Calculated properties

Crystal	Symmetry	Case	Functional	Remark	Result	expt.
alpha-lithium aluminum hexahydride	-	+3% [0001] uniaxial strain, lateral dimensions fixed	DFT (PBEsol)	-	lowest zone-center optical phonon frequency (negative if imaginary) 184.2 cm⁻¹; mean high-frequency relative permittivity 3.946; direction-averaged n(0) 1.986; Δn (n<sub>e</sub> − n<sub>o</sub>) -0.034	-
half-Heusler AuScSn	-	-1.5% strain applied along the [001] axis	r2SCAN meta-GGA	-	lowest zone-center optical phonon frequency (negative if imaginary) 151.3 cm⁻¹	-
ordered Hf<sub>0.5</sub>Zr<sub>0.5</sub>Se<sub>2</sub>	P-4m2	3 GPa	PET-OMAD-S (machine-learned potential)	-	lowest zone-center optical phonon frequency (negative if imaginary) -44.58 cm⁻¹	-
MnPtAs	F-43m	-	DFT (PBEsol)	-	lowest zone-center optical phonon frequency (negative if imaginary) 172.6 cm⁻¹	-
TiTaMo<sub>2</sub> intermetallic	P4/mmm	constrained to the TiTaRu<sub>2</sub> lattice	DFT (PBE)	-	lowest zone-center optical phonon frequency (negative if imaginary) 134.7 cm⁻¹	-
rubidium tetrafluoroborate	P4/mbm	-	DFT (PBE)	-	lowest zone-center optical phonon frequency (negative if imaginary) -800.0 cm⁻¹; mean high-frequency relative permittivity 2.317; direction-averaged n(0) 1.522; Δn (n<sub>e</sub> − n<sub>o</sub>) -0.059	RbBF4 (Pnma): refractive index = 1.333 (at 589 nm)
cesium platinum gold oxide Cs<sub>2</sub>PtAuO<sub>6</sub>	Fm-3m	-	SevenNet-l3i5 (machine-learned potential)	-	lowest zone-center optical phonon frequency (negative if imaginary) -80.33 cm⁻¹	-
palladium diantimonide	Pa-3	-	MACE-MPA-0 (machine-learned potential)	-	lowest zone-center optical phonon frequency (negative if imaginary) 54.73 cm⁻¹	-
ordered In<sub>0.5</sub>Ga<sub>0.5</sub>AlS<sub>3</sub>	R3	-	SevenNet-l3i5 (machine-learned potential)	-	lowest zone-center optical phonon frequency (negative if imaginary) 79.68 cm⁻¹	-
delta′-niobium nitride	-	biaxial ε<sub>∥</sub> = +2%, (0001) plane	DFT (PBEsol)	-	lowest zone-center optical phonon frequency (negative if imaginary) 154.6 cm⁻¹	-
Ge<sub>2</sub>Si	Fm-3m	-	DFT (PBE)	-	lowest zone-center optical phonon frequency (negative if imaginary) 126.5 cm⁻¹	-
molybdenum disulfide	-	atomically thin sheet, ε<sub>biax</sub> = +2% in plane	LAK	-	lowest zone-center optical phonon frequency (negative if imaginary) 273.1 cm⁻¹	-
ordered Ge<sub>0.75</sub>Si<sub>0.25</sub>	R3m	shear strain of +1.2% between the [0001] and [11-20] directions	DFT (PBEsol)	-	lowest zone-center optical phonon frequency (negative if imaginary) 64.56 cm⁻¹	-
Cu2SSe	P-6m2	-	MACE-MPA-0 (machine-learned potential)	doubtful: it relaxed to a cell whose proportions differ from the given one's by over 8%	lowest zone-center optical phonon frequency (negative if imaginary) 74.72 cm⁻¹	-
ordered PtS<sub>1.25</sub>Se<sub>0.75</sub>	Cm	-	MACE-MPA-0 (machine-learned potential)	-	lowest zone-center optical phonon frequency (negative if imaginary) 84.20 cm⁻¹	-
Ru3Rh	Pm-3m	+2% biaxial strain in the (110) plane	DFT (PBEsol)	-	lowest zone-center optical phonon frequency (negative if imaginary) 76.71 cm⁻¹	-